When an ordered monolayer of the amine C8H19N (R-NH2 → RNH2*, R = octyl) on bare Cu(100) (4.51 molecules per nm², 2 per cell) is calculated with rev-vdW-DF2 (remark: this kind of calculation missed its lab check; such changes were mostly too negative; not every molecule is bonded to the surface), the change in work function after coating (Δφ) is -1.67 eV.